DFT results

A palladium-on-aluminum substitution in AlN (charge 0, spin 3/2, about C3v symmetry, nucleus: N with 3 Al at 1.86 to 1.88 Å and 1 Pd at 2.08 Å, 2.08 Å from the atom with the most spin, mean of 4 alike) was studied in HSE06, where its isotropic ¹⁴N hyperfine coupling a equals 8.25 MHz, its axial ¹⁴N hyperfine coupling b (A∥ = a + 2b) equals 4.09 MHz, its quadrupole coupling eQVzz/h of ¹⁴N equals 2.31 MHz, its field-gradient asymmetry η equals 0.01, its net spin on the atom (in its Voronoi cell) equals 0.321 electrons and its net s spin on the atom (in its PAW sphere) equals 0.012 electrons.

O on N's site next to interstitial H in BN in F-43m (charge +1, spin 1/2, about C3v symmetry, nucleus: N with 4 B at 1.52 to 1.58 Å, 3.26 Å from the atom with the most spin, mean of 3 alike) was studied in PBEsol on HSE06 geometries (remark: this charge is never the stable one), where its isotropic ¹⁴N hyperfine coupling a equals 0.46 MHz, its axial ¹⁴N hyperfine coupling b (A∥ = a + 2b) equals 0.28 MHz, its quadrupole coupling eQVzz/h of ¹⁴N equals -0.43 MHz and its net spin on the atom (in its Voronoi cell) equals 0.003 electrons.

Within r2SCAN on HSE06 geometries, a beryllium–indium defect pair (Be$_{Ga}$–In$_{Ga}$) in GaN (charge 0, spin 1/2, about C1 symmetry, nucleus: N with 4 Ga at 1.95 Å, 2.99 Å from the atom with the most spin) (remark: in a test radical the isotropic part was over 25% off the all-electron value) is found to have an isotropic ¹⁴N hyperfine coupling a of 5.09 MHz and an axial ¹⁴N hyperfine coupling b (A∥ = a + 2b) of 2.91 MHz.